Simulation summary

crystal  symmetry  system  method  remark  average electron effective mass [m0]
Na2YAsO4  P2/m  -  GGA-PBEsol  -  0.45
MgO3Sn2  Pmn21, No. 31  -  MVS  -  0.40
Mg2SrUO6  R-3  -  PBEsol+U+D4  doubtful  7.11
C6H18AlCl3N2  Pnma, No. 62  -1% uniaxial strain along [100]  HSE06+D3  -  1.15
C4H4I2ZnN2  Imma, No. 74  at 1.5 GPa  rVV10  -  1.15
Sn2Ge3SSe4  R3m  -  mBEEF  -  0.38
C20H8S2  P21/c, No. 14  at 2 GPa  r²SCAN+D3(BJ)  -  6.48
Cl2O  I41/amd, No. 141  at 0.5 GPa  vdW-DF2  -  0.46